[r²SCAN] Ti₆InGaSe (F4̄3m, No. 216) (remark: doubtful: the gap is so narrow that the bands may be inverted): directional harmonic mean hole mass ⟨1/mh*⟩⁻¹ = 0.526 m_e
[r2SCAN+D3(BJ)] Sn₂GeS₂Se₄, isolated sheet: directional harmonic mean hole mass ⟨1/mh*⟩⁻¹ = 0.409 m_e
[optB88-vdW] Cu₂HfS₃ (P2₁/m, No. 11): directional harmonic mean hole mass ⟨1/mh*⟩⁻¹ = 0.539 m_e
[PBEsol] CsRbCaH₄ (Cmcm, No. 63): directional harmonic mean hole mass ⟨1/mh*⟩⁻¹ = 1.089 m_e, Cs₂CaH₄–Rb₂CaH₄ mixing energy (I4/mmm endmembers as reference) = 2.705 meV atom⁻¹
[r²SCAN] K₂CdSnS₄ (I4̄, No. 82): directional harmonic mean hole mass ⟨1/mh*⟩⁻¹ = 0.889 m_e
[PBEsol] ordered Cs₀.₅Rb₁.₅TeCl₄Br₂ (P4̄m2, No. 115): directional harmonic mean hole mass ⟨1/mh*⟩⁻¹ = 1.305 m_e, frequency of the highest optical mode at Γ in the computed cell = 270.9 1/cm, Cs₂TeCl₄Br₂–Rb₂TeCl₄Br₂ mixing energy (I4/mmm endmembers as reference) = 0.562 meV atom⁻¹
[mTASK] ordered SiSe₀.₅S₀.₅ (P1, No. 1): directional harmonic mean hole mass ⟨1/mh*⟩⁻¹ = 0.540 m_e
[r²SCAN] Ba2Ag4Sn2SeS5Te2 (P1): directional harmonic mean hole mass ⟨1/mh*⟩⁻¹ = 0.470 m_e
[r2SCAN+D3(BJ)] PbTiO₃ (P2₁/m, No. 11) (remark: doubtful): directional harmonic mean hole mass ⟨1/mh*⟩⁻¹ = 1.188 m_e
[r2SCAN-L] SrSnSeS (Cm): directional harmonic mean hole mass ⟨1/mh*⟩⁻¹ = 0.170 m_e
[r²SCAN] Bi₃SbS₆ (Cmc2₁, No. 36): directional harmonic mean hole mass ⟨1/mh*⟩⁻¹ = 1.099 m_e
[BEEF-vdW] SrH2S2 (P-3m1), sheet, 2 layers: directional harmonic mean hole mass ⟨1/mh*⟩⁻¹ = 0.893 m_e